Calculated properties

Zn5S2SeTe2 (R3m), neutral Zn vacancy (next to 3 S and 1 Se), 40-atom cell | r2SCAN meta-GGA | average nearest-neighbor outward relaxation at the defect site -0.003 Å | max. displacement of host atoms 0.188 Å
LaCo2 (P6/mmm), (11-20) surface, 9.7 Å film | AM05 | DOS near E_F (about ±0.2 eV) 1.360 states/eV per atom | spin polarisation of the electronic states near the Fermi level -49.91 % | largest on-site spin moment 1.109 μB
tetragonal In₈Hf₅Y (P4/mbm), dopants far apart | r2SCAN+SOC | DOS near E_F (about ±0.4 eV) 0.599 states/eV per atom
tetragonal Bi₄AgPd₃Sr₂ (P-4m2), neutral palladium on the bismuth site (site 3 of 3), 30-atom simulation cell, with respect to the elemental phases | BEEF-vdW (remark: doubtful: it includes the strain energy of another functional's geometry) | defect formation enthalpy ΔH_f 0.82 eV